Simulation summary

| formula | space group | system | theory | lowest zone-center optical phonon frequency (negative if imaginary) [1/cm] |
|---|---|---|---|---|
| RuSn2 | #140 | under biaxial strain of +0.8% in the (100) plane | r²SCAN | 78.09 |
| MgLaCu2 | #225 | under biaxial strain of +2.4% in the (111) plane | r²SCAN | 45.14 |